Computed values

Formula & Space group & System & Functional & Remark & ΔE$_f$ [eV] \\
\hline
Pt6CuIn & P4/mmm & neutral Pt-on-In antisite, 32-atom cell, from the pure elements & r2SCAN & - & 1.46 \\
Fe-Ni compound Fe$_7$Ni & R-3m & neutral missing Ni atom (V$_{\mathrm{Ni}}$), Fe-rich case, periodic cell with 32 atoms & r2SCAN & doubtful: it includes the strain energy of another functional's geometry & 2.11 \\